With DFT-PBEsol, we obtain for HfS4Sr2 in Pbam a lowest zone-center optical phonon frequency (negative if imaginary) of 20.90 1/cm. With DFT (LDA), we obtain for Ge4STe3 in R-3m a lowest zone-center optical phonon frequency (negative if imaginary) of -115.7 1/cm. With DFT-PBEsol, we obtain for BaBi2Hf in R-3m (+2% equibiaxial strain in (0001)) a lowest zone-center optical phonon frequency (negative if imaginary) of 73.00 1/cm. Calculations on Mg5Se2Te3 in R3m with DFT-PBEsol yield a lowest zone-center optical phonon frequency (negative if imaginary) of 25.47 1/cm, a mean electronic dielectric constant ε∞ of 5.358 and a polarization-averaged long-wavelength refractive index of 2.315. With DFT-r2SCAN, we obtain for copper(II) sulphide (CuS) in P63mc a lowest zone-center optical phonon frequency (negative if imaginary) of 25.40 1/cm. Calculations on BeCd2Hg2Se5 in I-4m2 with PET-OMat-S (machine-learned potential) yield a lowest zone-center optical phonon frequency (negative if imaginary) of 16.89 1/cm. Calculations on Mn3Pd2 in P4/mmm with DFT-r2SCAN (remark: not the ground state; doubtful: it relaxed to a cell whose proportions differ from the given one's by over 8%) yield a lowest zone-center optical phonon frequency (negative if imaginary) of 67.01 1/cm. With DFT-r2SCAN, we obtain for AgS2Y in P-421m a lowest zone-center optical phonon frequency (negative if imaginary) of 37.84 1/cm, an average lattice thermal conductivity at room temperature of 2.087 W m⁻¹ K⁻¹, a phonon thermal conductivity κph in the plane normal to c at room temperature of 2.064 W m⁻¹ K⁻¹, a c-axis lattice thermal conductivity at room temperature of 2.133 W m⁻¹ K⁻¹ and an isotopically pure lattice thermal conductivity κ_pure at room temperature, averaged over x, y and z of 2.091 W m⁻¹ K⁻¹. With DFT (LDA), we obtain for SSb3Sc4 in Cmmm a lowest zone-center optical phonon frequency (negative if imaginary) of 80.65 1/cm. With DFT-r2SCAN, we obtain for NaO2Tb in I41/amd a lowest zone-center optical phonon frequency (negative if imaginary) of 78.89 1/cm. With DFT-PBEsol, we obtain for Ru2Ta2W3 in R-3m a lowest zone-center optical phonon frequency (negative if imaginary) of 74.51 1/cm, a 300 K lattice-scattering resistivity in the basal plane of 67.30 uOhm cm, a phonon contribution to the c-axis resistivity at room temperature of 66.93 uOhm cm, an electron-phonon interaction constant lambda of 1.251 and an electron mean free path at room temperature of 2.046 nm. Calculations on Na3S2SbSe2 in Fmm2 with PET-OMAD-S (machine-learned potential) yield a lowest zone-center optical phonon frequency (negative if imaginary) of 66.17 1/cm. With DFT-r2SCAN, we obtain for fluorite-type PtSn2 in Fm-3m (-2.4% equibiaxial strain in (110)) a lowest zone-center optical phonon frequency (negative if imaginary) of 121.7 1/cm. Calculations on Br2CaClSbSr2 in P4/mmm with DFT-r2SCAN yield a lowest zone-center optical phonon frequency (negative if imaginary) of 37.22 1/cm. With DFT-HSE06, we obtain for CsFH2Sr in P4/mmm (at a pressure of 0.5 GPa) a lowest zone-center optical phonon frequency (negative if imaginary) of 44.65 1/cm. Calculations on BiCu4 in I4/m with DFT-r2SCAN yield a lowest zone-center optical phonon frequency (negative if imaginary) of 85.07 1/cm.